| Formula | Space group | Theory | Remark | Result |
|---|---|---|---|---|
| monoclinic RuP₄ | - | HSE06 with spin–orbit coupling | - | intrinsic S at T = 900 K (DOS scattering model) 379 uV/K |
| KSnAs | P63mc | r²SCAN with spin–orbit coupling | The undoped crystal's own electrons and holes change the coefficient by 10 μV/K or more up to 10¹⁸ per cm³ at 900 K, and the second set's often at heavier doping and lower temperature too. Those values hang on the gap, and on giving electrons and holes the same relaxation time. r2SCAN usually makes a gap too narrow. HSE06 gives these bands a gap of 0.87 eV | intrinsic S at T = 600 K (DOS scattering model) -575 uV/K; intrinsic S at T = 900 K (DOS scattering model) -361 uV/K |
| Ba2YInTe5 | Cmc21 | r²SCAN with spin–orbit coupling | The undoped crystal's own electrons and holes change the coefficient by 10 μV/K or more up to 10¹⁸ per cm³ at 900 K, and the second set's often at heavier doping and lower temperature too. Those values hang on the gap, and on giving electrons and holes the same relaxation time. r2SCAN usually makes a gap too narrow. HSE06 gives these bands a gap of 1.14 eV | intrinsic S at T = 600 K (DOS scattering model) -599 uV/K; intrinsic S at T = 900 K (DOS scattering model) -436 uV/K |
| tungstenite (WS₂) | P6₃/mmc | HSE06 with spin–orbit coupling | - | intrinsic S at T = 900 K (DOS scattering model) 664 uV/K |
| monoclinic Hg₂Ge₂AsP₃ | C2 | HSE06 with spin–orbit coupling | - | intrinsic S at T = 300 K (DOS scattering model) -817 uV/K; intrinsic S at T = 600 K (DOS scattering model) -409 uV/K; intrinsic S at T = 900 K (DOS scattering model) -262 uV/K |
| trigonal Hg₂ZnS₃ | P3m1 | HSE06 with spin–orbit coupling | - | intrinsic S at T = 600 K (DOS scattering model) -776 uV/K; intrinsic S at T = 900 K (DOS scattering model) -508 uV/K |
| LaAs2P | Pm | HSE06 with spin–orbit coupling | - | intrinsic S at T = 300 K (DOS scattering model) 22 uV/K; intrinsic S at T = 600 K (DOS scattering model) -26 uV/K; intrinsic S at T = 900 K (DOS scattering model) -55 uV/K |
| orthorhombic K₂Se₃ | Cmc2₁ | r²SCAN with spin–orbit coupling | The undoped crystal's own electrons and holes change the coefficient by 10 μV/K or more up to 10¹⁹ per cm³ at 900 K, and the second set's often at heavier doping and lower temperature too. Those values, of which some even have their sign reversed, hang on the gap, and on giving electrons and holes the same relaxation time. r2SCAN usually makes a gap too narrow. HSE06 gives these bands a gap of 1.49 eV | intrinsic S at T = 600 K (DOS scattering model) -803 uV/K; intrinsic S at T = 900 K (DOS scattering model) -563 uV/K |
| cubic TiRuIrIn | F4̄3m | r²SCAN with spin–orbit coupling | The undoped crystal's own electrons and holes change the coefficient by 10 μV/K or more up to 10²⁰ per cm³ at 300 K, up to 10²⁰ at 600 K and up to 10²⁰ at 900 K, and the second set's often at heavier doping and lower temperature too. Those values, of which some even have their sign reversed, hang on the overlap, and on giving electrons and holes the same relaxation time. HSE06 gives these bands a gap of 0.26 eV | intrinsic S at T = 300 K (DOS scattering model) 88 uV/K; intrinsic S at T = 600 K (DOS scattering model) 71 uV/K; intrinsic S at T = 900 K (DOS scattering model) 64 uV/K |
| 1T-ZrS₂ | - | r²SCAN with spin–orbit coupling | The undoped crystal's own electrons and holes change the coefficient by 10 μV/K or more up to 10¹⁸ per cm³ at 900 K, and the second set's often at heavier doping and lower temperature too. Those values hang on the gap, and on giving electrons and holes the same relaxation time. r2SCAN usually makes a gap too narrow. HSE06 gives these bands a gap of 1.66 eV | intrinsic S at T = 600 K (DOS scattering model) 215 uV/K; intrinsic S at T = 900 K (DOS scattering model) 210 uV/K |
| PdSnS | Pca21 | HSE06 with spin–orbit coupling | - | intrinsic S at T = 300 K (DOS scattering model) -495 uV/K; intrinsic S at T = 600 K (DOS scattering model) -261 uV/K; intrinsic S at T = 900 K (DOS scattering model) -181 uV/K |
| orthorhombic K₂NaInAs₂ | Ibam | HSE06 with spin–orbit coupling | - | intrinsic S at T = 900 K (DOS scattering model) -734 uV/K |
| trigonal LaMgCuP₂ | P3m1 | HSE06 with spin–orbit coupling | - | intrinsic S at T = 600 K (DOS scattering model) 439 uV/K; intrinsic S at T = 900 K (DOS scattering model) 289 uV/K |
| monoclinic Zr₂TiNi₂Pd₂As₄ | Pm | r²SCAN with spin–orbit coupling | The undoped crystal's own electrons and holes change the coefficient by 10 μV/K or more up to 10²⁰ per cm³ at 300 K, up to 10²¹ at 600 K and up to 10²¹ at 900 K, and the second set's often at heavier doping and lower temperature too. Those values, of which some even have their sign reversed, hang on the overlap, and on giving electrons and holes the same relaxation time. r2SCAN can close a real gap. HSE06 gives these bands no gap | intrinsic S at T = 300 K (DOS scattering model) 3 uV/K; intrinsic S at T = 600 K (DOS scattering model) 20 uV/K; intrinsic S at T = 900 K (DOS scattering model) 28 uV/K |
| cubic Sr₂AuAs | Fm3̄m | r²SCAN with spin–orbit coupling | The undoped crystal's own electrons and holes change the coefficient by 10 μV/K or more up to 10¹⁸ per cm³ at 600 K and up to 10¹⁹ at 900 K, and the second set's often at heavier doping and lower temperature too. Those values hang on the gap, and on giving electrons and holes the same relaxation time. r2SCAN usually makes a gap too narrow. HSE06 gives these bands a gap of 0.72 eV | intrinsic S at T = 600 K (DOS scattering model) 50 uV/K; intrinsic S at T = 900 K (DOS scattering model) 32 uV/K |
| orthorhombic ordered Ba₁.₅Sr₀.₅Ge | Ibam | r²SCAN with spin–orbit coupling | The undoped crystal's own electrons and holes change the coefficient by 10 μV/K or more up to 10¹⁹ per cm³ at 300 K, up to 10¹⁹ at 600 K and up to 10²⁰ at 900 K, and the second set's often at heavier doping and lower temperature too. Those values, of which some even have their sign reversed, hang on the gap, and on giving electrons and holes the same relaxation time. r2SCAN usually makes a gap too narrow. HSE06 gives these bands a gap of 0.24 eV | intrinsic S at T = 300 K (DOS scattering model) -169 uV/K; intrinsic S at T = 600 K (DOS scattering model) -108 uV/K; intrinsic S at T = 900 K (DOS scattering model) -76 uV/K |
| monoclinic BiInS₃ | P2₁/m | r²SCAN with spin–orbit coupling | The undoped crystal's own electrons and holes change the coefficient by 10 μV/K or more up to 10¹⁸ per cm³ at 900 K, and the second set's often at heavier doping and lower temperature too. Those values hang on the gap, and on giving electrons and holes the same relaxation time. r2SCAN usually makes a gap too narrow. HSE06 gives these bands a gap of 1.39 eV | intrinsic S at T = 600 K (DOS scattering model) -864 uV/K; intrinsic S at T = 900 K (DOS scattering model) -553 uV/K |
| tetragonal DyIrSi₃ | I4mm | DFT-HSE06 | - | intrinsic S at T = 300 K (DOS scattering model) 6 uV/K; intrinsic S at T = 600 K (DOS scattering model) 9 uV/K; intrinsic S at T = 900 K (DOS scattering model) 12 uV/K |
| trigonal Li₃SmBi₂ | P3̄m1 | DFT-HSE06 | - | intrinsic S at T = 300 K (DOS scattering model) 79 uV/K; intrinsic S at T = 600 K (DOS scattering model) 81 uV/K; intrinsic S at T = 900 K (DOS scattering model) 74 uV/K |
| monoclinic AgHg₂InS₄ | Cm | HSE06 with spin–orbit coupling | - | intrinsic S at T = 600 K (DOS scattering model) -563 uV/K; intrinsic S at T = 900 K (DOS scattering model) -367 uV/K |
| MgGeSb2 | I-42d | r²SCAN with spin–orbit coupling | The undoped crystal's own electrons and holes change the coefficient by 10 μV/K or more up to 10¹⁸ per cm³ at 600 K and up to 10¹⁹ at 900 K, and the second set's often at heavier doping and lower temperature too. Those values hang on the gap, and on giving electrons and holes the same relaxation time. r2SCAN usually makes a gap too narrow. HSE06 gives these bands a gap of 0.87 eV | intrinsic S at T = 300 K (DOS scattering model) 592 uV/K; intrinsic S at T = 600 K (DOS scattering model) 317 uV/K; intrinsic S at T = 900 K (DOS scattering model) 221 uV/K |
| Ag3SbSe4 | I-42m | r²SCAN with spin–orbit coupling | The undoped crystal's own electrons and holes change the coefficient by 10 μV/K or more up to 10¹⁹ per cm³ at 300 K, up to 10²⁰ at 600 K and up to 10²⁰ at 900 K, and the second set's often at heavier doping and lower temperature too. Those values, of which some even have their sign reversed, hang on the gap, and on giving electrons and holes the same relaxation time. r2SCAN can close a real gap. HSE06 gives these bands a gap of 0.45 eV | intrinsic S at T = 300 K (DOS scattering model) -37 uV/K; intrinsic S at T = 600 K (DOS scattering model) -25 uV/K; intrinsic S at T = 900 K (DOS scattering model) -14 uV/K |
| ε-Ag₂V₄O₁₁ | - | r²SCAN with spin–orbit coupling | The undoped crystal's own electrons and holes change the coefficient by 10 μV/K or more up to 10¹⁸ per cm³ at 600 K and up to 10²⁰ at 900 K, and the second set's often at heavier doping and lower temperature too. Those values, of which some even have their sign reversed, hang on the gap, and on giving electrons and holes the same relaxation time. r2SCAN usually makes a gap too narrow. HSE06 gives these bands a gap of 1.87 eV | intrinsic S at T = 600 K (DOS scattering model) -581 uV/K; intrinsic S at T = 900 K (DOS scattering model) -474 uV/K |
| tetragonal Ca₅Sb₃F | I4/mcm | r²SCAN with spin–orbit coupling | The undoped crystal's own electrons and holes change the coefficient by 10 μV/K or more up to 10¹⁹ per cm³ at 900 K, and the second set's often at heavier doping and lower temperature too. Those values hang on the gap, and on giving electrons and holes the same relaxation time. r2SCAN usually makes a gap too narrow. HSE06 gives these bands a gap of 0.81 eV | intrinsic S at T = 600 K (DOS scattering model) 483 uV/K; intrinsic S at T = 900 K (DOS scattering model) 320 uV/K |